Computed values

| compound | space group | system | theory | valence band maximum below the vacuum level [eV] | measured |
|---|---|---|---|---|---|
| ordered Ga₀.₂Al₀.₈P | R3m | (112̄0) surface plane, 7.8 Å thick | GGA-PBE | 5.69 | - |
| lead sulfide (PbS) | P6₃mc | (101̄0) surface plane, 3.6 Å thick | LDA | 4.64 | PbS (Fm-3m): ionisation energy = 5 eV (photoemission threshold) |